Simulation summary

Formula	Space group	System	Theory	Remark	Result
rhombohedral CoNi<sub>2</sub>Cu<sub>5</sub> (11-20) surface	R3m	5.0 Å film	r²SCAN	-	DOS near E<sub>F</sub> (about ±0.2 eV) 0.590 states/eV per atom; DOS spin polarization near E<sub>F</sub> -32.11 %; maximum atom-resolved spin moment 2.098 μ_B
SnWMoS6	Cm	-	HSE06+D3	-	average layer-to-layer distance 6.234 angstrom
tetragonal PTO	P4mm	Lu<sub>Ti</sub> center, 1 in 8	HSE06	-	calculated maximum bandgap in the neighbourhood of the Fermi energy 3.123 eV; calculated energy gap between occupied and unoccupied states 0.000 eV
tetragonal Ti<sub>4</sub>MoC<sub>4</sub> (0 0 1) surface	I4/m	8.6 Å film	HSE06	-	calculated band gap 0.00 eV
tetragonal ordered SrCuSb<sub>0.25</sub>As<sub>0.75</sub>	I4mm	-	r²SCAN	-	ΔH<sub>f</sub> -0.78 eV atom⁻¹
monoclinic ordered PbS<sub>0.5</sub>Se<sub>0.25</sub>Te<sub>0.25</sub> (1 0 0) surface	C2/m	14.0 Å film	PBEsol	-	EA 4.29 eV
CoNi4Cu3	P3m1	(11-20) surface, 4.9 Å film	SOGGA	-	work function φ 4.49 eV
trigonal Y<sub>3</sub>PdIn<sub>5</sub>	P31m	neutral Vac<sub>In</sub> center (12-fold site), 27-atom cell, from the pure elements	LDA	doubtful: it includes the strain energy of another functional's geometry	formation energy 2.04 eV